crystal  symmetry  system  functional  remark  result
reaction Mo((CH3)3CN)(N(CH3)2)2* → Mo(N(CH3)2)2* + (CH3)3CN* on Mo(111)  -  -  harmonic transition-state theory on optB88-vdW//rev-vdW-DF2  the same calculation in rev-vdW-DF2 missed its lab check on barriers  log10 of the forward rate constant in s⁻¹ (200 °C) 9.3; log10 of the forward rate constant in s⁻¹ (300 °C) 9.9; log10 of the forward rate constant in s⁻¹ (400 °C) 10.4
H-passivated Si(111) with a single H on every outermost Si atom  -  reaction Si-H* + GaMe3 → Si-GaMe2* + CH4 (ligand exchange on a hydrogen-ended surface), 1.15 nm² supercell  transition-state theory on HSE06-D3(BJ)//r2SCAN+rVV10  not checked against measurements  log10 of the rate constant of crossing the barrier in s⁻¹ (from the adsorbed state, 300 °C) 1.3; log10 of the rate constant of crossing the barrier in s⁻¹ (from the adsorbed state, 400 °C) 2.8
amorphous InZnO_x (In/Zn = 1/3)  -  Zn atom (neighbours O at 1.93, 2.04, 2.12 and 2.15 Å; H at 1.77 Å; nearest metal Zn at 2.66 Å; 1.77 Å from the defect) at interstitial H (charge -1; as H on metal; nearest metals Zn at 1.8 Å, Zn at 1.9 Å, In at 2.1 Å, Zn at 2.9 Å and Zn at 3.0 Å)  HSE06 ΔSCF on r2SCAN geometries  not checked against measurements; a learned potential made the glass; usually not the lowest form at this charge; without the cell's charged background, about 0.2 eV higher per unit of positive charge  core-level Zn 2p binding-energy shift (relative to its element's mean in the defect-free film) -0.14 eV
NH2- and NH-covered beta-phase Si3N4(0001) (6.0 and 6.0 per nm², respectively)  -  C atom (in C5H5Mg; bonded to H and 2 C; one of 3 alike) of the adsorbed product of the step N-H* + MgCp2 → N-Mg(C5H5)* + CpH, areal coverage of 0.67 per square nanometer  r2SCAN ΔSCF on r2SCAN+rVV10 geometries  not checked against measurements; the product may have lower forms  core-level C 1s binding-energy shift (relative to C bonded to H, 2 C and Mg in gaseous MgCp2) -2.32 eV; initial-state part of the C 1s shift (relative to C bonded to H, 2 C and Mg in gaseous MgCp2) -1.35 eV; final-state (screening) part of the C 1s shift (relative to C bonded to H, 2 C and Mg in gaseous MgCp2) -0.97 eV
Si substituting for Co at the Σ5 (310)[001] symmetric tilt grain boundary in fluorite CoSi2  -  boundary loaded with 1.12 solute atoms per nm²  RPBE  not checked against measurements; a lower structure may exist  segregation energy from the same sort of site in bulk CoSi2 (negative if bound) (most stable site) -1.03 eV
W(110) with 0.9 Br per nm² on its terrace  -  etch step *W + *Br → WBr(g) (the W is an adatom, and takes Br from the terrace), 1.13 nm² cell  RPBE//r2SCAN+rVV10  not checked against measurements; the open-shell product is less sure  reaction energy (to the separated products) 6.17 eV; desorption energy of the gaseous product 5.97 eV; desorption energy of the gaseous product (from its lowest adsorbed form found) 6.33 eV
(101) surface of α-cristobalite SiO2 with 4.9 Q³ silanols/nm²  -  band of the torsion of OH bonded to Si (one mode per cell) at the reacting site before the step O-MoCl4* + H2O → O-MoCl3(OH)* + HCl (earlier: MoCl5 binds at O-H and loses Cl as HCl), cell area 1.6 nm²  rev-vdW-DF2  not checked against measurements  infrared intensity (per cell, field normal to the surface) 0.0 km/mol
third transition state in the aqueous cleavage of the Ge-O bond of Ge(OH)2F-OSiH3 (a cluster model of SiGe's oxide) by HF2⁻  -  3 further explicit waters, etchant at 1 mol/L, associative path; at this point: H transfer  ωB97M-V/SMD//B3LYP-D4  -  Ge-O Wiberg bond order (bond to the leaving group) 0.43; intrinsic atomic orbital charge on the central Ge 1.79 e; intrinsic atomic orbital charge on the leaving O -0.89 e
elemental ruthenium  P63/mmc  [0001] step on the (10-10) surface, one-layer step derived from non-reconstructed vicinal (3-1-20), 6.7 Å terraces capped by a narrowly spaced plane pair, energetically preferred edge termination at the PBEsol level, its lowest-coordination site being Ru with 7 nearest neighbors, results for the Ru atom having 8 neighbors inside a 3.15 Å radius  DFT (PBEsol)  -  outward displacement from the bulk site (normal to the vicinal surface) -0.07 Å; mean change in its bond lengths from the bulk -1.5 %; centre of its occupied d states (relative to the Fermi level) -2.67 eV
Σ57 (227)[1-10] symmetric tilt grain boundary in fcc Rh  -  -  RPBE  the same calculation in r2SCAN missed its lab check  grain boundary energy 1.050 J/m²
hydrogen-terminated (100) surface of Si0.5Ge0.5 (2×1 reconstruction, one H per dimer atom)  -  reaction Si-H* + HfCl4 → Si-HfCl3* + HCl (ligand exchange on a hydrogen-ended surface), 1.22 nm² surface cell  r2SCAN+rVV10  not checked against measurements; one random arrangement of the alloy  adsorption energy before reaction (negative if bound) -0.47 eV; reaction energy (from the separated reactants to the separated products) 1.41 eV; reaction energy (from the separated reactants to the adsorbed products, before desorption) 0.98 eV; desorption energy of the gaseous product 0.43 eV
copper dialuminide  I4/mcm  -  r2SCAN meta-GGA  -  mean Bader charge of Cu -2.10 e; mean Bader charge of Al 1.06 e
zircon (ZrSiO4)  -  N on the O site, global-minimum configuration found for each charge state  HSE06 hybrid DFT  the supercell may bias an open shell's anisotropy; not checked against measurements  transition level above the valence band top at a hydrostatic volume change of -1.5% (0/-1) 2.502 eV; transition level above the valence band top at a hydrostatic volume change of +1.5% (0/-1) 2.470 eV; transition level above the valence band top at -2% biaxial strain in the (001) plane (0/-1) 2.486 eV; transition level above the valence band top at +2% biaxial strain in the (001) plane (0/-1) 2.460 eV; transition level above the valence band top at -1% strain under uniaxial stress along [100] in the most favourable orientation (0/-1) 2.511 eV; transition level above the valence band top at +1% strain under uniaxial stress along [100] in the most favourable orientation (0/-1) 2.506 eV
aqueous reaction HF + H16OSi10 (SMILES O[Si]12[SiH2][SiH]3[SiH2][SiH]([SiH2][SiH]([SiH2]3)[SiH2]1)[SiH2]2) → H17FOSi10 (SMILES O[Si]1(F)[SiH2][SiH]2[SiH2][SiH]([SiH3])[SiH2][SiH]([SiH2]2)[SiH2]1)  -  non-ionized species at 1 mol·L⁻¹ in pure water, solvent not modeled explicitly  PBE0-D3(BJ)/SMD//B3LYP-D4  checked against only a few measurements; the continuum hydrates HF too weakly  Gibbs energy of reaction at 25 °C -67.5 kJ/mol
two-atom system of uncharged Li and B in free space  -  collision: head-on, energy: CM frame, electronic state: lowest found  scalar-relativistic PBE0  not checked against measurements  distance of closest approach (at 1 eV) 1.395 Å; distance of closest approach (at 3 eV) 1.230 Å; distance of closest approach (at 10 eV) 0.933 Å; distance of closest approach (at 30 eV) 0.637 Å; distance of closest approach (at 100 eV) 0.412 Å; distance of closest approach (at 300 eV) 0.2527 Å
dissociation of adsorbed PH2 into adsorbed PH and H on the Ni/Si-terminated NiSi(111) surface  -  -  harmonic transition-state theory on r2SCAN+rVV10//rev-vdW-DF2  the same calculation in rev-vdW-DF2 missed its lab check on barriers; the surface itself rearranges  log10 of the forward rate constant in s⁻¹ (200 °C) 10.9; log10 of the forward rate constant in s⁻¹ (300 °C) 11.2; log10 of the forward rate constant in s⁻¹ (400 °C) 11.4; log10 of the backward rate constant in s⁻¹ (300 °C, per site at unit coverages) 5.4